Compound, Space group, Case, Theory, Remark, Result
tetragonal HfTi2Zn, "P4/mmm, no. 123", -, PBEsol, doubtful, avg. Fermi velocity vF 2.036 10⁵ m/s
Hf2TiSiO8, I-4m2, -, mBEEF, -, mean atomic volume 11.3 A^3/atom
rhombohedral MnHfBr6, "R-3, no. 148", at the lattice parameters of MnPtBr6, HSE06, -, total magnetic moment per atom 0.00 μB/atom
In4AlPAs4, Imm2, -, HSE06, -, calculated energy gap 0.94 eV
hexagonal LuIr2Al3, "P6/mmm, no. 191", -, PBEsol, -, N(E) within ~0.2 eV of EF 0.558 states/eV per atom; Hill shear modulus 83.05 GPa; E_Hill 212.0 GPa; c11 242.0 GPa; c12 97.01 GPa; c13 100.9 GPa
monoclinic Ta2V2CN3, "Pm, no. 6", -, PBEsol+DMFT, -, long-time d-shell moment in the paramagnet (maximum over sites) 0.194 Bohr magnetons; largest equal-time local magnetic moment of any d shell 1.704 Bohr magnetons; QP mass enhancement 1.188
cubic Fr2AgBiBr6, "Fm-3m, no. 225", -, PET-MAD-S 1.6 (machine-learned potential), -, Hill shear modulus 9.47 GPa; E_Hill 25.38 GPa; c11 45.71 GPa; c12 17.02 GPa; c44 7.12 GPa; highest Gamma-point phonon wavenumber of the calculated cell 178.5 cm^-1
LaYIn2S6, Pmn21, -, r2SCAN, -, density ρ 4.719 g/cm3; mean nearest-neighbor separation 2.628 angstrom; cell parameter a 9.648 angstrom; b-axis length 7.206 angstrom; lattice constant c 6.578 angstrom; mean bond length at the Y site for 6-fold coordination 2.809 angstrom
trigonal In2GaP3, "P3m1, no. 156", -, PBEsol, -, heat of formation -0.24 eV per atom
Mg2SeTe, I-42d, -1.2% biaxial strain in the (001) plane, r2SCAN, without LO-TO splitting, maximum zone-center phonon frequency (no LO-TO splitting) 311 cm^-1
Ca2FeCo3Si2P2, C2, -2.4% biaxial strain in the (001) plane, HSE06, -, calculated energy gap 0.00 eV
tetragonal Sc2ZrZn3, "P4/mmm, no. 123", -, HSEsol, -, calculated energy gap 0.00 eV
Y2In3Ga3N8, P3m1, -, PET-MAD-S 1.6 (machine-learned potential), -, minimum optical phonon frequency ω_min at the Γ point (imaginary modes negative) 31.44 cm^-1
orthorhombic IrBiTe, "Pca2_1, no. 29", -, PBEsol, doubtful, mh* (harmonic average over directions) 0.245 m0
monoclinic MgCuInTe3, "Cm, no. 8", -, optPBE-vdW, -, calculated energy gap 0.46 eV
tetragonal Ca3AsFBr2, "P4/mmm, no. 123", -, r2SCAN, -, density ρ 3.241 g/cm3; mean nearest-neighbor separation 2.831 angstrom; cell parameter a 5.663 angstrom; lattice constant c 5.975 angstrom; mean distance between the fluorine site and the 4 closest atoms 2.831 angstrom